Crystal  Space group  System  Theory  Remark  Result
(000-1) surface of GaN, hydrogen-terminated away from the reaction site  -  reaction CH3* + H* → CH4(g) (recombinative desorption) at two neighbouring top atoms (N-CH3 and N-H), three-quarters of the surface atoms H-terminated, A = 1.05 nm² per cell  HSE06-D3(BJ)//r2SCAN+rVV10  not checked against measurements; its electronic state is in doubt  energy change of reaction up to the adsorbed products 3.84 eV; E_des of the gaseous product 0.22 eV
Zr5Sn3S  P63/mcm  r2SCAN lattice parameters and atomic positions  HSE06 + Boltzmann transport with a constant mean free path  not checked against measurements  orbital magnetoresistance with the field perpendicular to the current (three-axis average, field × mean free path = 100 T nm) 2.9 %; orbital magnetoresistance with the field perpendicular to the current (three-axis average, field × mean free path = 1000 T nm) 60 %; orbital magnetoresistance with field parallel to current (average of three axes, B times mean free path = 100 T nm) 1.6 %; orbital magnetoresistance with field parallel to current (average of three axes, B times mean free path = 1000 T nm) 28 %
dissociative (e,2e) reaction of gas-phase SiFI leading to neutral SiI and the F⁺ ion  -  -  CCSD(T)//ωB97X-D3(BJ)  not checked against measurements  0 K thermochemical threshold energy 23.44 eV
3C-silicon carbide  -  S replacing C, N_defect = 1e20 cm^-3, charge state +2, free-carrier scattering omitted  PBEsol (partly with r2SCAN force constants) + T-matrix and Boltzmann transport  the same calculation in r2SCAN missed its lab check on dopants that give free carriers; the defect's scattering is probably a little low; may not be converged in the phonon mesh  κL reduction at room temperature 39 %; Δ(1/κ) at room temperature 1.3 m K/kW
the gas-phase reaction Al(CH3CH(CH2)CH3)2(EtCp) → Al(CH3CH(CH2)CH3)2 + EtCp  -  -  ωB97M(2)//PBE0-D3(BJ)  not checked against measurements  reaction enthalpy ΔrH at T = 298 K 344.0 kJ mol⁻¹
the gas-phase ion-pair formation e⁻ + 1-C4H8 → CH3CHCHCH2⁺ + H⁻ + e⁻  -  parent molecule: 1-butene  CCSD(T)//ωB97X-D3(BJ)  not checked against measurements  0 K thermochemical threshold energy 10.30 eV
Ir(CH2CCH2)(ads) → Ir(ads) + CH2CCH2(ads) on IrSi(011) (Si termination, axis order b < a < c)  -  -  RPBE//rev-vdW-DF2  DFT didn't follow the whole path  activation energy from the adsorbed reactant 1.03 eV
Si_Ni substitutional defect at the (111) twin boundary in MnP-type NiSi  -  antisite on the Ni sublattice, 0.7 Å from the boundary plane, areal density 1/1.14 nm⁻²  r2SCAN  not checked against measurements  ΔE_seg from a substitutional site in bulk NiSi (negative = attractive) -1.32 eV